compound & symmetry & method & result \\
\hline
PtAuO2 & P2/m, #10 & r²SCAN & cell parameter a 6.018 angstrom; cell parameter along the b axis 3.102 angstrom; c-axis lattice parameter 6.232 angstrom; theoretical density 12.43 g/cc; mean nearest-neighbour (NN) spacing 2.086 angstrom; interaxial angle β in the conventional cell 103.1 ° \\
Mg3Hg4STe6 & R3m, #160 & r²SCAN & cell parameter a 4.548 angstrom; c-axis lattice parameter 77.71 angstrom; theoretical density 5.987 g/cc; mean nearest-neighbour (NN) spacing 2.761 angstrom \\